Calculated properties

As2CaO6 [Pnma, no. 62]
functional: DFT (r2SCAN)
volume: 10 Å³ per atom

AlBa2BiO6 [Fm-3m, no. 225]
functional: DFT (r2SCAN)
volume: 13 Å³ per atom

AlCu2Li [P63/mmc, no. 194]
functional: DFT (r2SCAN)
volume: 14 Å³ per atom

AlRhRu3SiTiZr [R3m, no. 160]
functional: hybrid DFT (HSE06)
volume: 14 Å³ per atom

Be5SeTe4 [I-4m2, no. 119]
functional: r2SCAN+rVV10
volume: 21 Å³ per atom

Cd2Ti [P6/mmm, no. 191]
functional: optB86b-vdW
volume: 19 Å³ per atom

Li3TaTe4 [P-43m, no. 215]
functional: DFT (r2SCAN)
volume: 37 Å³ per atom

CSSc2 [P63/mmc, no. 194]
functional: DFT (r2SCAN)
volume: 15 Å³ per atom